According to DFT (r2SCAN), Be on Si's site in alpha-quartz SiO2 in P3221 (charge -2) (remark: such values missed their lab check) has an O 1s binding-energy shift from the defect-free crystal in the initial-state approximation (average of 4 atoms 1.6 Å from the defect center) of -4.10 eV, an O 1s binding-energy shift from the defect-free crystal in the initial-state approximation (average of 4 atoms 3.5 Å from the defect center) of -1.85 eV, an O 1s binding-energy shift from the defect-free crystal in the initial-state approximation (average of 2 atoms 3.6 Å from the defect center) of -1.52 eV and an O 1s XPS binding energy shift from the pristine host (initial-state approximation, one atom 3.9 Å away from the defect center) of -1.81 eV. At the DFT (r2SCAN) level, a Cl-for-O substitution (Cl(O)) in alpha-aluminum(III) oxide (charge +1) (remark: such values missed their lab check) shows an O 1s binding-energy shift from the defect-free crystal in the initial-state approximation (average of 6 atoms 2.7 Å from the defect center) of 0.49 eV, an O 1s binding-energy shift from the defect-free crystal in the initial-state approximation (average of 4 atoms 2.8 Å from the defect center) of 0.48 eV, an O 1s XPS binding energy shift from the pristine host (initial-state approximation, one atom 2.9 Å away from the defect center) of 0.47 eV, an O 1s binding-energy shift from the defect-free crystal in the initial-state approximation (average of 2 atoms 3.9 Å from the defect center) of 0.64 eV and an O 1s binding-energy shift from the defect-free crystal in the initial-state approximation (average of 2 atoms 4.0 Å from the defect center) of 0.54 eV. According to DFT (r2SCAN), a Te-for-O substitution (Te(O)) in m-hafnium(IV) oxide (charge 0, on the O site with 3 Hf at 2.04 to 2.14 Å) (remark: such values missed their lab check) has an initial-state O 1s core-level binding-energy shift relative to the perfect crystal (single atom 3.0 Å from the defect center, highest value among 3 inequivalent sites at that distance) of 0.03 eV, an O 1s XPS binding energy shift from the pristine host (initial-state approximation, one atom 3.1 Å away from the defect center) of 0.03 eV, an O 1s XPS binding energy shift from the pristine host (initial-state approximation, one atom 3.2 Å away from the defect center) of 0.20 eV, an O 1s XPS binding energy shift from the pristine host (initial-state approximation, one atom 3.8 Å away from the defect center) of 0.23 eV, an O 1s XPS binding energy shift from the pristine host (initial-state approximation, one atom 4.2 Å away from the defect center) of 0.26 eV and an O 1s XPS binding energy shift from the pristine host (initial-state approximation, one atom 4.4 Å away from the defect center) of 0.37 eV. According to DFT (r2SCAN), Y on Hf's site next to a vacancy of O in HfZrO4 in Pc (polar orthorhombic phase, Hf and Zr in alternate (001) planes, charge +1, on the O site with 2 Hf at 2.04 to 2.13 Å and 1 Zr at 2.17 Å) (remark: such values missed their lab check) has an O 1s XPS binding energy shift from the pristine host (initial-state approximation, one atom 3.7 Å away from the defect center) of 0.17 eV, an initial-state O 1s core-level binding-energy shift relative to the perfect crystal (single atom 4.9 Å from the defect center, lower value of the 2 inequivalent sites at that distance) of 0.29 eV and an average initial-state O 1s core-level shift (CLS, binding-energy scale) from pristine bulk for 2 atoms in the shell 4.9 Å from the defect center, higher in value of the shell's 2 environments of 0.40 eV.